Calculated properties

[PET-OMAD-S (machine-learned potential)] monoclinic tungsten diphosphide: E_form = -0.5 eV atom⁻¹
[SevenNet-l3i5+D3(BJ) (machine-learned potential)] cubic yttrium sesquioxide: E_form = -3.6 eV atom⁻¹ [observed: formation enthalpy -1905.3 kJ/mol (298 K)]